First-principles data

HSE06 run on SrZnGeO4 (I-4) finished: heat of formation = -2.10 eV atom⁻¹
r2SCAN run on NiTh2N3 (Immm) finished: heat of formation = -1.44 eV atom⁻¹
r2SCAN run on Ca3PbSn2 (Cmcm) finished: heat of formation = -0.72 eV atom⁻¹
r²SCAN+D4 run on ordered WSe1.5S0.5 (P-6m2) finished: heat of formation = -0.67 eV atom⁻¹
r²SCAN+rVV10 run on LiYCl4 (P2/c) finished: heat of formation = -2.48 eV atom⁻¹
r²SCAN+rVV10 run on Cs2AgI (Fm-3m) finished: heat of formation = -0.81 eV atom⁻¹
r2SCAN run on KGa5Sn8O16 (I-4) finished: heat of formation = -1.56 eV atom⁻¹
r²SCAN+rVV10 run on AlB2-type ScZn2 finished: heat of formation = -0.41 eV atom⁻¹